## 4H-SiC (P63mc), vanadium (V, which isn't a vacancy) on Si's site next to interstitial F, 4H polytype, charge +2, Cs symmetry, atom: the defect's F, with 1 C and 1 V as neighbours
r²SCAN results
bond angle C-F-V: 163 degrees